Al4Pd3PtLa2 (P-4m2, No. 115), Ga-on-Al substitution (site 2 of 3), 1 in 16 by DFT (PBEsol) => substitutional energy 0.06 eV
Ti2FeSi2 (100) surface (P4/mbm, No. 127), 12.0 Å film by DFT (PBEsol) => surface energy σ 2.60 J m-2